Simulation summary

HfSn5Se12 in C2; DFT-LDA; electron effective mass m* 0.54 m_0
Au4GeBi2S in I-42m, on the lattice of In4GeBi2S; r2SCAN meta-GGA; wavenumber of the lowest-lying optical phonon at the Brillouin zone centre (negative if imaginary) 12.41 cm^-1
orthorhombic OPScSr in Pmc2₁; HSE06 hybrid DFT; cell length a 4.489 Å; b 6.932 Å; c-axis lattice parameter 6.106 Å; crystal density 3.138 g cm⁻³; mean NN distance 2.270 Å; average distance d_avg from Sr to the 2 nearest atoms 2.555 Å
monoclinic Ge₂PbTe₃ in Cm, ε_biax = -1% in the (001) plane; DFT (PBEsol); calculated direct gap E_g,dir 0.737 eV
trigonal AlAs₂B₃P₂ in P3m1, ε_biax = +2% in the (0001) plane; HSEsol (remark: doubtful); calculated direct gap E_g,dir 0.763 eV
V2MnRu3 in P4/mmm; AM05 (remark: not the ground state); mean density of states in a window of roughly ±0.4 eV centred on E_F 0.960 states/eV per atom; spin polarization around the Fermi energy 24.33 %; highest spin magnetic moment among all atomic sites 3.334 μB
rhombohedral Ni₂PtTe₆ in R-3; r2SCAN meta-GGA; cell volume per atom 24.2 Å3/atom
CdAlSbSe in R3m, -2% biaxial strain in the (0001) plane; r2SCAN meta-GGA; total energy per atom referenced to zero strain 7.744 meV atom⁻¹; average in-plane stress (tensile positive) -2.191 GPa
Nb2AsP in Imm2; HSE06 hybrid DFT; E_form -1.02 eV/atom
cubic AlLiMoOs in F-43m, ε_biax = +1.2% in the (001) plane; DFT-LDA; cell volume per atom 13.5 Å3/atom
hexagonal B₂Ba₃Hf₃O₁₂ in P-62m; r2SCAN+D3(BJ)-ATM; electron effective mass m* 0.72 m_0
orthorhombic GeO₄Sr₂ in Ama2; AM05; calculated energy gap 3.39 eV